First-principles data

crystal, method, shortest distance across [Å], interface dipole [eV]
Ti3O(0001)/Mg3Sb2(0001) interface, r²SCAN+rVV10, 2.78, 1.80